Calculated properties

Task: estimate the result of a mean-field microkinetic model on optB88-vdW//rev-vdW-DF2 (worse than guessing on published processes) for thermal ALD of Ni on Ni(111) from Ni(tmeda)Cl2, then Si2H6 (doses: 10 Pa for 2 s then 100 Pa for 10 s, with 5 s purges, tmeda: tetramethylethylenediamine) (remark: this model missed its lab check; the model has no sink for the precursor's carbon, so any that stays limits growth; some by-products' volatility is assumed; self-limited growth, with solid Ni2Si favoured).
Answer: net Ni growth per cycle (100 °C) 10 atoms/nm² and net Ni growth per cycle (200 °C) 12 atoms/nm²

Q: What does a mean-field microkinetic model on r2SCAN+rVV10//rev-vdW-DF2 (worse than guessing on published processes) give for thermal ALD of NiSi on Ni/Si-terminated NiSi(010) (axes b < a < c) from Ni(CH2CHCH2)Cp, then Si2Cl6, then H2 (doses: 10 Pa for 2 s then 100 Pa for 10 s then 100 Pa for 10 s, with 5 s purges) (remark: this model missed its lab check; growth from the precursor alone may be false; the precursor already loosens a ligand as it lands; the model has no sink for the precursor's carbon, so any that stays limits growth; saturation is unsure, as dense layers rebuild the surface; self-limited growth, off the film's composition, with solid C favoured)?
A: The net Ni growth per cycle (400 °C) is 17 atoms/nm² and the net Si growth per cycle (400 °C) is 0.12 atoms/nm².